{"formula": "Ag1 Au5", "case": "film, in (10-10) orientation,, ~9 Å thick ({11-20} of the parent hexagonal lattice), outermost Au replaced by Ni", "xc": "HSE", "calculated energy band gap [eV]": 0.00}
{"formula": "In1 La1 Zn3", "sg": "C2/m", "case": "Mg_{Zn} defect (4-fold site), 1 out of 18", "xc": "GGA-PBEsol", "length of lattice vector a [Å]": 6.188, "lattice parameter b [Å]": 10.82, "cell parameter along the c axis [Å]": 6.164, "average distance from the dopant site to its 4 nearest neighbors [Å]": 2.673, "relative change in volume per atom [%]": 1.222}